Calculated properties

BaSrLaHfO6 in Cm was studied in LDA (remark: doubtful: it includes the strain energy of another functional's geometry), where its ΔH_mix relative to Ba2LaHfO6 (C2/m) and Sr2LaHfO6 (C2/m) equals 3.700 meV atom⁻¹.
Within AM05, Pb2PtSeS2 in C2/c is found to have a D(E) averaged from about 0.4 eV below to about 0.4 eV above EF of 0.335 states/eV per atom.
Within BLYP, Sr2H3Br in P-3m1 is found to have a hole conductivity effective mass (directional harmonic mean) of 0.387 m0, a polycrystalline shear modulus in the Voigt-Reuss-Hill approximation of 17.27 GPa, a Young's modulus E in the Hill approximation of 43.85 GPa, a single-crystal elastic constant C11 of 59.69 GPa and a single-crystal elastic constant C12 of 28.15 GPa.
Within PBEsol, ordered Sc0.25In0.25Al0.5N in C2/m (+1.6% equibiaxial strain in (100), other strain components zero) is found to have an elastic strain energy of 8.482 meV atom⁻¹ and a mean in-plane normal stress in the tension-positive convention of 8.407 GPa.
Within r2SCAN, ordered AlP0.5Sb0.5 in Pmc2_1 is found to have an average volume per atom of 24.6 Å³ per atom.
Ba2La4SO7 in R3m ((0001) biaxial strain, ε = +1.5%) was studied in HSE06 (remark: without LO-TO splitting), where its top zone-centre optical mode equals 457 cm-1.
Within rSCAN, Al2Se2Te in I41md (-1.5% uniaxial strain along [100]) is found to have an elastic strain energy of 1.369 meV atom⁻¹ and a uniaxial stress (tension positive) of -0.900 GPa.
wurtzite zinc telluride ((11-20) biaxial strain, ε = +1%) was studied in HSE06, where its a equals 4.361 angstrom, its unit cell dimension c equals 7.203 angstrom, its volumetric mass density equals 5.448 g/cm^3, its mean distance to the closest neighbouring atom equals 2.667 angstrom, its minimum first-shell distance around Zn equals 2.667 angstrom and its d_max from Zn to its first coordination shell equals 2.685 angstrom. When unstrained ZnTe (cubic, F-43m) is measured, the density is 5.636 g/cm³ (single crystal, 298 K). When unstrained ZnTe (hexagonal high-temperature form, P63mc) is measured, a = 4.31, c = 7.09 Å (high-temperature form, above 430 C).
InGa2Al3Sb6 (indium gallium aluminum antimonide) in P3m1 ((11-20) biaxial strain, ε = -2%) was studied in r2SCAN, where its lowest zone-center optical phonon frequency (negative if imaginary) equals 28.36 cm-1.
Within MACE-MPA-0 (machine-learned potential), pyrite platinum pernitride (+1.5% uniaxial deformation along [001], cell otherwise fixed) is found to have an elastic strain energy of 3.318 meV atom⁻¹ and a uniaxial stress (tension positive) of 7.101 GPa.
Within r2SCAN, HfNbW2C4 in Cmmm is found to have a volumetric mass density of 12.96 g/cm^3, a mean distance to the closest neighbouring atom of 2.213 angstrom, an a of 6.304 angstrom, a lattice constant b of 8.880 angstrom, a unit cell dimension c of 3.146 angstrom and an average nearest-neighbor distance at the 6-coordinate W site of 2.224 angstrom.
ordered ScMg0.5Zn0.5 in P4/mmm was studied in vdW-DF3-opt1, where its D(E) averaged from about 0.2 eV below to about 0.2 eV above EF equals 1.040 states/eV per atom.
Within PET-MAD-S 1.6+D3(BJ) (machine-learned potential), tetradymite-type Bi2Te2Se (applied [11-20]–[1-100] shear of +5.4%) is found to have a lowest zone-center optical phonon frequency (negative if imaginary) of 35.50 cm-1.
MoO3-II in P21/m (+4.5% biaxial strain in the (001) plane, other dimensions held) was studied in HISS, where its calculated VBM–CBM gap equals 4.47 eV. Experimentally, unstrained MoO3 (α) has a band gap of 3.0 eV (approximate, reported values vary from 2.7 to 3.2 eV).
Within r2SCAN+D3(BJ), PoTeSe4 in C2 is found to have a formation enthalpy of -0.03 eV/atom.
Within HSE06+BSE, lithium tantalate (LiTaO3) in P-1 is found to have a lowest direct exciton binding energy of 1.142 eV, a lowest optically allowed excitonic transition energy of 4.838 eV and an index of refraction n at a wavelength of 589 nm accounting for electron-hole attraction of 2.062. When LiTaO3 (R3c) is measured, the refractive index is 2.1652 (single crystal, at 700 nm).
Within r2SCAN, SrFe2Sb2 (strontium iron antimonide) in P-3m1 (remark: doubtful) is found to have an average volume per atom of 25.1 Å³ per atom.
TiSiC2 in R3m (uniaxial strain ∥ [0001]: -1%) was studied in rSCAN, where its elastic strain energy equals 1.356 meV atom⁻¹ and its uniaxial stress (tension positive) equals -3.550 GPa.
HfZrSi (hafnium zirconium silicide) in Ima2 was studied in SCAN (remark: doubtful: it includes the strain energy of another functional's geometry), where its ΔH_mix relative to Hf2Si (I4/mcm) and Zr2Si (I4/mcm) equals 4.140 meV atom⁻¹.
Sr2Cu2HfSe5 (strontium copper hafnium selenide) in C2/m was studied in HSE06, where its me* equals 0.40 m0.
intermetallic Zr3VRu4 in Im-3m was studied in HSE06, where its net spin moment equals 0.26 μB/atom.
Within r2SCAN+SOC, Li7TaO6 (lithium tantalum oxide) in R3 (-2.25% equibiaxial strain in (11-20), other strain components zero) is found to have an elastic strain energy of 7.617 meV atom⁻¹ and a mean in-plane normal stress in the tension-positive convention of -6.230 GPa.
zirconium monogermanide (ZrGe) in Cmcm ((001) biaxial strain, ε = +1.5%) was studied in r2SCAN (remark: without LO-TO splitting), where its top zone-centre optical mode equals 246 cm-1.
potassium hexafluoroiodate (KIF6) in R-3 was studied in PBEsol, where its formation enthalpy equals -2.01 eV/atom.